Simulation summary

Formula, Space group, System, Functional, Remark, ¹¹⁵In isotropic hyperfine constant [MHz], Axial hyperfine parameter b for indium-115 (with A∥ = a + 2b) [MHz]
cubic In₂O₃, -, "Tc(In), charge +2, spin 1, on the In site with 6 O at a mean 2.19 Å, about C2 symmetry, nucleus: In with 6 O at 2.12 to 2.36 Å, 3.87 Å from the atom with the most spin, mean of 2 alike", r²SCAN on HSE06 geometries, the isotropic part lacks core polarization, 13.9, 1.04
zinc-blende InP, -, "Ga(P), charge +3, spin 1/2, about Cs symmetry, nucleus: In with 3 P at 2.51 to 2.56 Å and 1 Ga at 2.78 Å, 2.78 Å from the atom with the most spin, mean of 2 alike", r²SCAN on HSE06 geometries, this charge is never the stable one; the isotropic part lacks core polarization; in a test radical the isotropic part was over 25% off the all-electron value, 251, 65.5
InGaZnO₄, #10, "W(In), Ga and Zn ordered in rows, charge +2, spin 1/2, on the In site with 6 O at a mean 2.19 Å, about Ci symmetry, nucleus: In with 6 O at 2.13 to 2.29 Å, 3.35 Å from the atom with the most spin, mean of 2 alike", hybrid DFT (HSE06), sensitive to the k-mesh; the isotropic part lacks core polarization, 369, 5.41